First-principles data

Task: estimate the r²SCAN+rVV10 result for the potassium ytterbium magnesium phosphide K2YbMgP2 (P-4m2).
Answer: formation energy per atom -0.9 eV/atom

Q: What does r2SCAN give for Y3Pt4Al4 intermetallic (Immm)?
A: The hyperbolic spectral bandwidth Δ(ħω) is 0.00 eV and the average interband dielectric loss factor ε″ over the 800–2500 nm band is 42.

Q: What does r2SCAN give for the nickel gallium silicide Ni15GaSi4 (P4/mmm)?
A: The ρλ along the worst axis is 38.6 ×10⁻¹⁶ Ω m² and the current spin polarisation P is 15 %.

Q: What does r2SCAN give for LaBO3 (Cmcm)?
A: The mean net atomic charge of La from Bader analysis is 2.22 e, the mean net atomic charge of B from Bader analysis is 2.43 e and the mean net atomic charge of O from Bader analysis is -1.55 e.